Calculated properties

decomposition of surface-bound RhCl(CO)<sub>2</sub> to surface-bound Rh(CO)<sub>2</sub> and Cl on Rh(111) with 6.0 coadsorbed CH<sub>3</sub> per nm², slab cell with a surface area of 1.01 nm²
functional: harmonic transition-state theory on r2SCAN+rVV10//rev-vdW-DF2
remark: the same calculation in rev-vdW-DF2 missed its lab check on clean surfaces' barriers; the layer rearranges into a higher form than its reference, and a lower one may exist; the search may have missed a lower arrangement of the layer; the slab's lower magnetic state isn't used; may be too fast, as any rise to the separated fragments isn't counted
log10(k<sub>f</sub>/s⁻¹) at 200 °C: 6.8
log10(k<sub>f</sub>/s⁻¹) at 300 °C: 8.0
log10(k<sub>f</sub>/s⁻¹) at 400 °C: 8.8
decadic logarithm of the reactive sticking coefficient at 300 °C in the absence of blocking by the layer: 0.0

reaction Hf(N(CH3)2)(NH)* → Hf(N(CH3)2)* + NH* on Hf/N-terminated HfN(100)
functional: rev-vdW-DF2
remark: this method missed its lab check; the program warned about an electronic state
activation barrier relative to the adsorbed reactant: 2.38 eV

amorphous InGaZn<sub>4</sub>O<sub>7</sub> layer capped with amorphous HfO<sub>2</sub>, interface index 1
functional: HISS
remark: one small model of the interface; the same calculation in HSE06 missed its lab check
E<sub>V</sub>(a-InGaZn<sub>4</sub>O<sub>7</sub>) − E<sub>V</sub>(a-HfO<sub>2</sub>): -0.34 eV
height of the amorphous HfO<sub>2</sub> conduction band edge above that of amorphous InGaZn<sub>4</sub>O<sub>7</sub>: 3.30 eV

4H-SiC(0001), with one OH on each top Si atom, ordered monolayer of the silanetriol C8H20O3Si (O-H* + R-Si(OH)3 → O-Si(OH)2R* + H2O, R = octyl)
functional: rev-vdW-DF2
remark: not checked against measurements; on the hexagonally stacked one of this polytype's two terraces; the silanes aren't cross-linked; a small difference, which magnifies errors
incremental reaction energy per added molecule (3.49 → 4.07 nm⁻², negative if exothermic): -0.9 eV
incremental reaction energy per added molecule (4.07 → 4.88 nm⁻², negative if exothermic): 2.3 eV